Simulation summary

| compound | symmetry | case | theory | remark | ionization potential [eV] |
|---|---|---|---|---|---|
| CdSnWO6 | P4_2nm | (100) surface plane, 7.3 Å film | r2SCAN meta-GGA | - | 7.70 |
| CuCd2InSe4 | Cm | (010) surface plane, 4.2 Å film | HISS | - | 6.20 |
| Hg2Zn3S5 | Imm2 | (100) surface plane, 3.9 Å film | HSE06 hybrid DFT | - | 6.55 |
| BeZnS2 | Pmn2_1 | (010) surface plane, 21.7 Å film | DFT-LDA | - | 6.24 |
| AgNiO2 | C2/c | (001) surface plane, 5.0 Å film | HSE12 | doubtful: this k-mesh is coarse for a metal | 6.44 |
| BaCa3Ge2 | Pmc21 | (110) surface, 8.6 Å film | HSE06 hybrid DFT | - | 2.53 |
| CdBr2 | R-3m | sheet, 4 layers | HSE12s | - | 8.21 |
| LaO2 | C2/m | (010) surface plane, 10.2 Å film | r2SCAN meta-GGA | - | 3.75 |
| Ag2ZnSiS4 | Pmn21 | (110) surface, 10.0 Å film | DFT (PBEsol) | - | 5.60 |
| FrAsH | C2/m | (010) surface plane, 5.7 Å film | r2SCAN meta-GGA | - | 1.67 |
| BaH2TeO2F4 | Pmn2_1 | (100) surface plane, 16.4 Å film | r2SCAN meta-GGA | - | 7.19 |
| Cd2ZnS2Te | Imm2 | (100) surface plane, 8.3 Å film | r²SCAN+D4 | - | 5.74 |
| K2NaGaAs2 | - | (010) film, about 7 Å thick, with Cs for the outermost K | vdW-DF-cx | - | 1.12 |
| Tl4InBr5 | I4/m | (100) surface plane, 20.7 Å film | vdW-DF3-opt1 | - | 5.42 |
| RbK2I3 | Immm | (100) surface, 10.0 Å film | HSE06 hybrid DFT | - | 6.02 |
| Ag2HfCl6 | - | neutral chlorine vacancy defect (Vac_Cl) in a sheet, 36-atom cell | r2SCAN meta-GGA | - | 5.29 |
| Cs2PdS2 | Immm | (010) surface plane, 7.4 Å film | r²SCAN+SOC | - | 3.54 |
| Cs2MnF2Cl4 | I4/mmm | (100) surface plane, 6.9 Å film | DFT (PBEsol) | - | 6.62 |
| InGaBSb3 | Imm2 | (100) surface plane, 4.1 Å film | r2SCAN meta-GGA | - | 4.46 |
| SnZnGe2O6 | C2/c | (010) surface, 10.2 Å film | HSE06 hybrid DFT | - | 6.74 |
| SiS | Cmc21 | sheet, 1 layer | HSE06+D3 | - | 5.51 |
| RaSb2O6 | P-31m | (11-20) surface plane, 8.0 Å film | HSEsol | - | 8.02 |
| NaBeP | P4/nmm | (100) surface, 5.6 Å film | r2SCAN meta-GGA | - | 3.92 |
| Ag2CdSiSeTe3 | Cm | (010) surface plane, 13.1 Å film | TASK | - | 5.40 |